DFT results

* Cu5Au2Zn5 (C2/m): r2SCAN meta-GGA atomic volume 13.4 Å³/atom
* BiTaO4 (Cm): r2SCAN meta-GGA elastic stiffness C44 31.1 GPa, elastic stiffness C55 30.6 GPa, elastic stiffness C66 41.0 GPa, elastic stiffness C15 -14.5 GPa, elastic stiffness C25 14.3 GPa, elastic stiffness C35 -5.3 GPa
* IrPtAg (P4/nmm), 193Ir Mössbauer resonance: r2SCAN meta-GGA chemical isomer shift of Ir relative to iridium metal -0.13 mm/s
* K2ThGe2O6 (C2/m): r2SCAN meta-GGA Bader partial charge averaged over K sites 0.86 e, Bader partial charge averaged over Th sites 2.82 e, Bader partial charge averaged over Ge sites 1.80 e, Bader partial charge averaged over O sites -1.36 e